Relaxed structures from a DFT study of RuF5 adsorbed on Ru(0001) precovered with 15.7 Zn per nm²

They can include metastable forms and reference structures, such as a clean host or a free molecule. Learned potentials proposed many of the starting structures, and made any amorphous part.

A slab (F5Ru65Zn16, net moment 1.2 μB), relaxed in rev-vdW-DF2 with the first 32 atoms held:
86
Lattice="10.8425 0 0 -5.4212 9.3898 0 0 0 25" pbc="T T F"
Ru 0 1.565 6
Ru 2.711 1.565 6
Ru 5.421 1.565 6
Ru 8.132 1.565 6
Ru -1.355 3.912 6
Ru 1.355 3.912 6
Ru 4.066 3.912 6
Ru 6.777 3.912 6
Ru -2.711 6.26 6
Ru 0 6.26 6
Ru 2.711 6.26 6
Ru 5.421 6.26 6
Ru -4.066 8.607 6
Ru -1.355 8.607 6
Ru 1.355 8.607 6
Ru 4.066 8.607 6
Ru 1.355 0.783 8.138
Ru 4.066 0.783 8.138
Ru 6.777 0.783 8.138
Ru 9.487 0.783 8.138
Ru 0 3.13 8.138
Ru 2.711 3.13 8.138
Ru 5.421 3.13 8.138
Ru 8.132 3.13 8.138
Ru -1.355 5.477 8.138
Ru 1.355 5.477 8.138
Ru 4.066 5.477 8.138
Ru 6.777 5.477 8.138
Ru -2.711 7.825 8.138
Ru 0 7.825 8.138
Ru 2.711 7.825 8.138
Ru 5.421 7.825 8.138
Ru 0.004 1.556 10.247
Ru 8.141 1.557 10.247
Ru 2.719 1.566 10.252
Ru 5.427 1.564 10.253
Ru -1.35 3.908 10.265
Ru 1.367 3.914 10.264
Ru 4.073 3.906 10.264
Ru 6.777 3.913 10.265
Ru -2.709 6.255 10.255
Ru 0.012 6.254 10.254
Ru 2.719 6.254 10.264
Ru 5.429 6.253 10.265
Ru -4.057 8.603 10.264
Ru -1.35 8.605 10.259
Ru 1.359 8.603 10.263
Ru 4.073 8.601 10.272
Ru 1.365 0.785 12.341
Ru 4.072 0.792 12.327
Ru 6.777 0.784 12.341
Ru 9.493 0.77 12.344
Ru -1.35 5.504 12.316
Ru 4.07 5.468 12.336
Ru 0.022 3.116 12.361
Ru 2.717 3.126 12.357
Ru 5.425 3.124 12.358
Ru 8.12 3.116 12.361
Ru 1.352 5.471 12.389
Ru 6.794 5.472 12.39
Ru -2.696 7.812 12.364
Ru -0.006 7.812 12.361
Ru 2.72 7.826 12.357
Ru 5.423 7.825 12.358
Zn -1.354 3.914 14.36
Zn 0.106 1.566 14.513
Zn 8.031 1.566 14.512
Zn 2.741 6.232 14.538
Zn 5.396 6.232 14.539
Zn -4.044 8.623 14.505
Zn 1.337 8.623 14.503
Zn -1.353 8.685 14.512
Zn 2.753 1.563 14.552
Zn 5.383 1.563 14.551
Zn 1.397 3.919 14.616
Zn 4.068 3.911 14.56
Zn 6.74 3.917 14.614
Zn -2.728 6.316 14.569
Zn 0.023 6.316 14.566
Zn 4.069 8.489 14.556
F 9.49 0.862 15.834
F 0.189 3.775 16.488
F 7.952 3.779 16.496
Ru -1.351 5.099 16.516
F -2.758 6.484 16.705
F 0.059 6.481 16.705

A slab (F5Ru65Zn16, net moment 3 μB), relaxed in rev-vdW-DF2 with the first 32 atoms held:
86
Lattice="10.8425 0 0 -5.4212 9.3898 0 0 0 25" pbc="T T F"
Ru 0 1.565 6
Ru 2.711 1.565 6
Ru 5.421 1.565 6
Ru 8.132 1.565 6
Ru -1.355 3.912 6
Ru 1.355 3.912 6
Ru 4.066 3.912 6
Ru 6.777 3.912 6
Ru -2.711 6.26 6
Ru 0 6.26 6
Ru 2.711 6.26 6
Ru 5.421 6.26 6
Ru -4.066 8.607 6
Ru -1.355 8.607 6
Ru 1.355 8.607 6
Ru 4.066 8.607 6
Ru 1.355 0.783 8.138
Ru 4.066 0.783 8.138
Ru 6.777 0.783 8.138
Ru 9.487 0.783 8.138
Ru 0 3.13 8.138
Ru 2.711 3.13 8.138
Ru 5.421 3.13 8.138
Ru 8.132 3.13 8.138
Ru -1.355 5.477 8.138
Ru 1.355 5.477 8.138
Ru 4.066 5.477 8.138
Ru 6.777 5.477 8.138
Ru -2.711 7.825 8.138
Ru 0 7.825 8.138
Ru 2.711 7.825 8.138
Ru 5.421 7.825 8.138
Ru 8.139 1.561 10.243
Ru 0.008 1.559 10.262
Ru 2.716 1.564 10.263
Ru 5.425 1.561 10.259
Ru -1.348 3.907 10.257
Ru 1.367 3.91 10.268
Ru 4.071 3.908 10.269
Ru 6.783 3.908 10.256
Ru -2.705 6.256 10.27
Ru 0.008 6.256 10.253
Ru 2.716 6.253 10.261
Ru 5.43 6.258 10.258
Ru -4.061 8.605 10.261
Ru -1.348 8.606 10.266
Ru 1.363 8.602 10.251
Ru 4.072 8.602 10.251
Ru 6.794 0.772 12.334
Ru 9.476 0.771 12.338
Ru 8.144 3.117 12.333
Ru -1.359 5.471 12.343
Ru 6.788 5.475 12.349
Ru 0.007 7.834 12.338
Ru 2.714 7.83 12.348
Ru 5.423 7.83 12.336
Ru 1.358 0.777 12.37
Ru 4.072 0.777 12.36
Ru -0.004 3.125 12.357
Ru 2.718 3.13 12.402
Ru 5.441 3.121 12.364
Ru 1.358 5.487 12.368
Ru 4.067 5.48 12.379
Ru -2.703 7.818 12.352
Zn -0.076 1.527 14.52
Zn 2.731 1.507 14.548
Zn 5.481 1.506 14.513
Zn -1.391 3.909 14.543
Zn 1.257 3.885 14.497
Zn 4.162 3.924 14.505
Zn 6.852 3.909 14.518
Zn -0.084 6.318 14.499
Zn 2.736 6.324 14.546
Zn 5.46 6.309 14.519
Zn -4.079 8.588 14.536
Zn 1.353 8.608 14.549
Zn 8.127 1.554 14.55
Zn -2.724 6.264 14.562
Zn -1.353 8.602 14.555
Zn 4.071 8.615 14.555
F 1.965 4.979 16.076
F 2.177 2.17 16.445
F 4.393 3.771 16.509
Ru 2.829 3.56 17.766
F 1.372 3.133 18.843
F 3.629 4.786 18.91

A slab (F5Ru65Zn16, net moment 1.1 μB), relaxed in rev-vdW-DF2 with the first 32 atoms held:
86
Lattice="10.8425 0 0 -5.4212 9.3898 0 0 0 25" pbc="T T F"
Ru 0 1.565 6
Ru 2.711 1.565 6
Ru 5.421 1.565 6
Ru 8.132 1.565 6
Ru -1.355 3.912 6
Ru 1.355 3.912 6
Ru 4.066 3.912 6
Ru 6.777 3.912 6
Ru -2.711 6.26 6
Ru 0 6.26 6
Ru 2.711 6.26 6
Ru 5.421 6.26 6
Ru -4.066 8.607 6
Ru -1.355 8.607 6
Ru 1.355 8.607 6
Ru 4.066 8.607 6
Ru 1.355 0.783 8.138
Ru 4.066 0.783 8.138
Ru 6.777 0.783 8.138
Ru 9.487 0.783 8.138
Ru 0 3.13 8.138
Ru 2.711 3.13 8.138
Ru 5.421 3.13 8.138
Ru 8.132 3.13 8.138
Ru -1.355 5.477 8.138
Ru 1.355 5.477 8.138
Ru 4.066 5.477 8.138
Ru 6.777 5.477 8.138
Ru -2.711 7.825 8.138
Ru 0 7.825 8.138
Ru 2.711 7.825 8.138
Ru 5.421 7.825 8.138
Ru 1.36 3.912 10.247
Ru 2.713 6.257 10.247
Ru 0.01 1.558 10.252
Ru 2.719 1.553 10.265
Ru 5.424 1.557 10.254
Ru 8.139 1.561 10.258
Ru -1.35 3.907 10.264
Ru 4.071 3.909 10.265
Ru 6.785 3.914 10.254
Ru -2.704 6.255 10.265
Ru 0.006 6.256 10.271
Ru 5.436 6.259 10.265
Ru -4.061 8.605 10.263
Ru -1.348 8.604 10.265
Ru 1.363 8.606 10.264
Ru 4.077 8.602 10.252
Ru 9.503 0.773 12.325
Ru 0.007 3.121 12.341
Ru 5.451 3.113 12.316
Ru 1.357 5.477 12.343
Ru -2.708 7.823 12.336
Ru 2.722 7.823 12.341
Ru 1.357 0.777 12.358
Ru 4.076 0.79 12.389
Ru 6.78 0.793 12.362
Ru 2.699 3.118 12.361
Ru 8.124 3.122 12.362
Ru -1.344 5.475 12.358
Ru 4.071 5.493 12.361
Ru 6.775 5.465 12.389
Ru 0.007 7.816 12.358
Ru 5.427 7.826 12.358
Zn 4.073 3.908 14.36
Zn 8.203 1.524 14.512
Zn 1.308 3.818 14.513
Zn -1.349 3.884 14.506
Zn -2.717 6.296 14.538
Zn 2.769 6.348 14.513
Zn -1.39 8.595 14.538
Zn 1.383 8.616 14.506
Zn -0.02 1.527 14.551
Zn 2.701 1.526 14.614
Zn 5.464 1.516 14.569
Zn 6.84 3.9 14.569
Zn -0.1 6.317 14.556
Zn 5.45 6.288 14.613
Zn -4.061 8.604 14.558
Zn 4.089 8.643 14.551
F 1.435 5.432 15.832
F 3.181 2.647 16.488
Ru 5.098 3.316 16.516
F 4.714 5.31 16.487
F 5.591 1.406 16.709
F 6.998 3.849 16.709

A slab (F5Ru65Zn16), relaxed in rev-vdW-DF2 with the first 32 atoms held:
86
Lattice="10.8425 0 0 -5.4212 9.3898 0 0 0 25" pbc="T T F"
Ru 0 1.565 6
Ru 2.711 1.565 6
Ru 5.421 1.565 6
Ru 8.132 1.565 6
Ru -1.355 3.912 6
Ru 1.355 3.912 6
Ru 4.066 3.912 6
Ru 6.777 3.912 6
Ru -2.711 6.26 6
Ru 0 6.26 6
Ru 2.711 6.26 6
Ru 5.421 6.26 6
Ru -4.066 8.607 6
Ru -1.355 8.607 6
Ru 1.355 8.607 6
Ru 4.066 8.607 6
Ru 1.355 0.783 8.138
Ru 4.066 0.783 8.138
Ru 6.777 0.783 8.138
Ru 9.487 0.783 8.138
Ru 0 3.13 8.138
Ru 2.711 3.13 8.138
Ru 5.421 3.13 8.138
Ru 8.132 3.13 8.138
Ru -1.355 5.477 8.138
Ru 1.355 5.477 8.138
Ru 4.066 5.477 8.138
Ru 6.777 5.477 8.138
Ru -2.711 7.825 8.138
Ru 0 7.825 8.138
Ru 2.711 7.825 8.138
Ru 5.421 7.825 8.138
Ru 5.428 1.558 10.248
Ru 8.138 1.557 10.248
Ru 0.004 1.562 10.252
Ru 2.718 1.562 10.253
Ru -1.345 3.911 10.259
Ru 1.363 3.906 10.26
Ru 4.069 3.91 10.259
Ru 6.783 3.911 10.261
Ru -2.697 6.259 10.258
Ru 0.012 6.257 10.262
Ru 2.714 6.257 10.262
Ru 5.422 6.259 10.258
Ru -4.06 8.599 10.26
Ru -1.352 8.602 10.268
Ru 1.363 8.599 10.274
Ru 4.077 8.602 10.269
Ru 1.36 0.777 12.322
Ru 5.404 3.11 12.34
Ru 8.161 3.109 12.341
Ru 1.361 5.47 12.336
Ru 6.782 5.509 12.337
Ru 4.071 0.787 12.355
Ru 6.782 0.778 12.357
Ru 9.491 0.788 12.355
Ru 0.004 3.119 12.358
Ru 2.716 3.119 12.358
Ru -1.352 5.469 12.383
Ru 4.075 5.468 12.383
Ru -2.705 7.822 12.365
Ru 0.009 7.826 12.352
Ru 2.713 7.826 12.352
Ru 5.427 7.82 12.366
Zn 6.78 3.923 14.313
Zn 0.045 1.524 14.525
Zn 2.669 1.523 14.524
Zn 1.357 3.904 14.545
Zn 0.051 6.278 14.534
Zn 2.665 6.276 14.533
Zn -4.064 8.636 14.532
Zn -1.338 8.629 14.545
Zn 4.053 8.63 14.547
Zn 5.416 1.512 14.562
Zn 8.142 1.512 14.562
Zn -1.263 3.913 14.557
Zn 3.98 3.913 14.555
Zn -2.656 6.308 14.572
Zn 5.372 6.308 14.572
Zn 1.357 8.594 14.571
F 5.029 3.143 16.174
F 8.529 3.15 16.178
F -2.718 5.878 16.639
F 5.424 5.874 16.637
Ru 6.777 4.43 16.658
F 6.776 3.172 18.029

A slab (F5Ru65Zn16, net moment 1.3 μB), relaxed in rev-vdW-DF2 with the first 32 atoms held:
86
Lattice="10.8425 0 0 -5.4212 9.3898 0 0 0 25" pbc="T T F"
Ru 0 1.565 6
Ru 2.711 1.565 6
Ru 5.421 1.565 6
Ru 8.132 1.565 6
Ru -1.355 3.912 6
Ru 1.355 3.912 6
Ru 4.066 3.912 6
Ru 6.777 3.912 6
Ru -2.711 6.26 6
Ru 0 6.26 6
Ru 2.711 6.26 6
Ru 5.421 6.26 6
Ru -4.066 8.607 6
Ru -1.355 8.607 6
Ru 1.355 8.607 6
Ru 4.066 8.607 6
Ru 1.355 0.783 8.138
Ru 4.066 0.783 8.138
Ru 6.777 0.783 8.138
Ru 9.487 0.783 8.138
Ru 0 3.13 8.138
Ru 2.711 3.13 8.138
Ru 5.421 3.13 8.138
Ru 8.132 3.13 8.138
Ru -1.355 5.477 8.138
Ru 1.355 5.477 8.138
Ru 4.066 5.477 8.138
Ru 6.777 5.477 8.138
Ru -2.711 7.825 8.138
Ru 0 7.825 8.138
Ru 2.711 7.825 8.138
Ru 5.421 7.825 8.138
Ru 0.002 6.26 10.247
Ru 5.432 6.261 10.247
Ru 0.007 1.566 10.255
Ru 2.718 1.554 10.25
Ru 5.428 1.565 10.257
Ru 8.138 1.56 10.252
Ru -1.349 3.911 10.262
Ru 1.361 3.905 10.26
Ru 4.074 3.904 10.261
Ru 6.782 3.912 10.26
Ru -2.704 6.251 10.273
Ru 2.717 6.254 10.266
Ru -4.059 8.602 10.268
Ru -1.348 8.601 10.268
Ru 1.36 8.607 10.264
Ru 4.074 8.606 10.264
Ru 1.363 0.772 12.329
Ru 4.068 0.772 12.329
Ru 8.136 3.13 12.327
Ru 1.332 5.459 12.337
Ru 4.101 5.46 12.337
Ru 6.796 0.785 12.361
Ru 9.48 0.785 12.361
Ru 0.007 3.136 12.363
Ru 2.716 3.123 12.364
Ru 5.426 3.137 12.365
Ru -1.347 5.479 12.365
Ru 6.778 5.478 12.364
Ru -2.705 7.821 12.354
Ru 0.002 7.814 12.371
Ru 2.715 7.838 12.366
Ru 5.432 7.815 12.37
Zn 2.716 6.256 14.344
Zn 2.712 1.494 14.503
Zn 0.023 1.554 14.496
Zn 5.402 1.556 14.498
Zn 8.136 1.655 14.544
Zn -1.383 3.924 14.539
Zn 6.807 3.922 14.542
Zn 1.284 8.628 14.532
Zn 4.141 8.631 14.532
Zn 1.356 3.869 14.551
Zn 4.07 3.869 14.555
Zn -2.709 6.266 14.568
Zn -0.049 6.27 14.616
Zn 5.474 6.272 14.617
Zn -4.033 8.621 14.555
Zn -1.384 8.621 14.555
F 2.71 9.273 15.903
Ru 2.705 5.148 16.523
F 1.155 6.458 16.48
F 4.254 6.459 16.482
F 1.297 3.765 16.689
F 4.115 3.765 16.692

A slab (Ru64Zn16), relaxed in rev-vdW-DF2 with the first 32 atoms held:
80
Lattice="10.8425 0 0 -5.4212 9.3898 0 0 0 25" pbc="T T F"
Ru 0 1.565 6
Ru 2.711 1.565 6
Ru 5.421 1.565 6
Ru 8.132 1.565 6
Ru -1.355 3.912 6
Ru 1.355 3.912 6
Ru 4.066 3.912 6
Ru 6.777 3.912 6
Ru -2.711 6.26 6
Ru 0 6.26 6
Ru 2.711 6.26 6
Ru 5.421 6.26 6
Ru -4.066 8.607 6
Ru -1.355 8.607 6
Ru 1.355 8.607 6
Ru 4.066 8.607 6
Ru 1.355 0.783 8.138
Ru 4.066 0.783 8.138
Ru 6.777 0.783 8.138
Ru 9.487 0.783 8.138
Ru 0 3.13 8.138
Ru 2.711 3.13 8.138
Ru 5.421 3.13 8.138
Ru 8.132 3.13 8.138
Ru -1.355 5.477 8.138
Ru 1.355 5.477 8.138
Ru 4.066 5.477 8.138
Ru 6.777 5.477 8.138
Ru -2.711 7.825 8.138
Ru 0 7.825 8.138
Ru 2.711 7.825 8.138
Ru 5.421 7.825 8.138
Ru 0.008 1.56 10.258
Ru 2.719 1.56 10.258
Ru 5.429 1.56 10.258
Ru 8.14 1.56 10.258
Ru -1.347 3.908 10.258
Ru 1.363 3.908 10.258
Ru 4.074 3.908 10.258
Ru 6.784 3.908 10.258
Ru -2.703 6.255 10.258
Ru 0.008 6.255 10.258
Ru 2.719 6.255 10.258
Ru 5.429 6.255 10.258
Ru -4.058 8.602 10.258
Ru -1.347 8.603 10.258
Ru 1.363 8.603 10.258
Ru 4.074 8.603 10.258
Ru 1.361 0.779 12.355
Ru 4.072 0.779 12.356
Ru 6.783 0.779 12.355
Ru 9.493 0.779 12.356
Ru 0.006 3.126 12.356
Ru 2.717 3.126 12.356
Ru 5.427 3.126 12.356
Ru 8.138 3.126 12.356
Ru -1.349 5.474 12.356
Ru 1.361 5.474 12.355
Ru 4.072 5.474 12.356
Ru 6.783 5.474 12.355
Ru -2.705 7.821 12.356
Ru 0.006 7.821 12.355
Ru 2.717 7.821 12.355
Ru 5.428 7.821 12.356
Zn 0.002 1.564 14.55
Zn 2.713 1.564 14.55
Zn 1.357 3.911 14.55
Zn 0.002 6.258 14.55
Zn 2.713 6.258 14.55
Zn -4.064 8.606 14.55
Zn -1.353 8.606 14.549
Zn 1.357 8.606 14.549
Zn 4.068 8.606 14.549
Zn 5.424 1.564 14.55
Zn 8.134 1.564 14.55
Zn -1.354 3.911 14.55
Zn 4.069 3.911 14.55
Zn 6.779 3.911 14.551
Zn -2.709 6.258 14.55
Zn 5.424 6.258 14.55
